ScPdCoIn in F-43m, No. 216 by GAM → magnetic moment per atom 0.26 μB per atom
beta-titanium(III) bromide in P6_3/mcm, No. 193, at a pressure of 1 GPa by r2SCAN+D3(BJ) (remark: doubtful: the k-mesh, or the interpolation on it, may be too coarse) → magnetic moment per atom 0.04 μB per atom
Sr2Fe2OS2Cl2 in I4/mmm, +2% uniaxial strain along [001] by r2SCAN+rVV10 → magnetic moment per atom 0.89 μB per atom
LuCoPO in P4/nmm, -1.5% biaxial strain in the (001) plane by LDA → magnetic moment per atom 0.10 μB per atom
YTiInGa in F-43m by rev-vdW-DF2 (remark: not the ground state) → magnetic moment per atom 0.26 μB per atom
theta-MnN in I4/mmm, -3% uniaxial strain along [110] by r2SCAN+rVV10 → magnetic moment per atom 0.00 μB per atom
FeRh2In in R-3m, No. 166 by PBEsol+SOC (remark: not the ground state) → magnetic moment per atom 0.00 μB per atom
SrMn2P2 in Fmmm, No. 69 by PBEsol → magnetic moment per atom 0.54 μB per atom